First-principles data

[PBE] Y4Fe2CoIn16 (space group P4/mmm, tetragonal): energy of formation = -0.23 eV/atom
[PBE] Pb2CuCdO4 (space group P4/mmm, tetragonal): energy of formation = -0.74 eV/atom